DFT results

With GW (G₀W₀@PBE), we obtain for trigonal AlGaN2 in No. 156 (under biaxial strain of +1% in the (11-20) plane) a calculated energy band gap of 4.09 eV.

When unstrained O2Si (phase not stated) is measured, the band gap is 9.0 eV (indirect). With LDA, we obtain for β-quartz O2Si (uniaxial strain ∥ [0001]: +1%) a calculated energy band gap of 5.46 eV.